rhombohedral NbV2C2 [R-3m, rhombohedral], temperature: 1600 by PET-MAD, by classical dynamics -> mean linear thermal expansion from 300 K to 1600 K in dynamics under a universal potential 8.0 10⁻⁶/K